First-principles data

Experiment gives unstrained Br4K2Pt (P4/mmm) a highest zone-centre phonon of 232 cm⁻¹ (vibrational spectroscopy). When Br<sub>4</sub>K<sub>2</sub>Pt (P4/mmm) (+2.4% isotropic strain within the (001) plane) is calculated with PET-OMat-S (machine-learned potential) (remark: without LO-TO splitting), the highest-frequency Γ mode without LO–TO splitting is 218 1/cm.
We ran optB88-vdW on Br<sub>8</sub>SbTa (P2/m) (remark: without LO-TO splitting) and found that its highest-frequency Γ mode without LO–TO splitting is 243 1/cm.